DFT results

| compound | case | theory | remark | formation energy [eV per atom] |
|---|---|---|---|---|
| BiSb3O2S4 | sheet | SCAN | doubtful: it includes the strain energy of another functional's geometry | -0.57 |